Computed values

CsCl-type potassium fluoride was studied in HSE, where its net spin moment equals 0.00 μB per atom.

Ge3 Zr5 (P6₃/mcm) was studied in r²SCAN, where its net spin moment equals 0.00 μB per atom.